compound  symmetry  functional  polycrystalline shear wave velocity [km/s]  Debye temperature derived from elastic moduli [K]
Hf₃ZrPd₄Ge₄  #6  PET-OMat-S+D3(BJ) (machine-learned potential)  2.632  343.1
Y3LuS4Te2  C2  PET-OMat-S (machine-learned potential)  2.231  238.6
Al₂Ga₄P₅As  #1  HSE  3.778  453.4
YS₂  #14  r²SCAN  3.367  409.4